GGA-PBEsol run on Ag7In3 (P-1), V_{Ag}⁰ defect (site 4 of 4), 30-atom supercell, In-rich conditions finished: E_form = 0.53 eV
r²SCAN+rVV10 run on NaCr5Se8 (C2/m), neutral Se interstitial, 28-atom cell, from the pure elements (remark: doubtful: it includes the strain energy of another functional's geometry) finished: E_form = 1.17 eV
r²SCAN run on ordered In0.75Ga0.25N (P-4m2), V_{In}⁰ defect (site 2 of 2), vs. pure elements, 32 atoms/cell finished: E_form = 6.36 eV
DFT-LDA run on CdHg2Zn3S6 (P3m1), V_{S}⁰ defect (next to 1 Hg and 3 Zn), vs. pure elements, 48 atoms/cell (remark: doubtful: it includes the strain energy of another functional's geometry) finished: E_form = 2.72 eV